Simulation summary

Q: What does HSE06 with spin–orbit coupling give for electrons in ScNbO<sub>4</sub> [C2/m]?
A: The Seebeck coefficient α for a doping density of 1e+18/cm³ at 300 K is -508 μV/K, the Seebeck coefficient α for a doping density of 1e+19/cm³ at 300 K is -312 μV/K, the Seebeck coefficient α for a doping density of 1e+20/cm³ at 300 K is -135 μV/K and the Seebeck coefficient α for a doping density of 1e+21/cm³ at 300 K is -40 μV/K.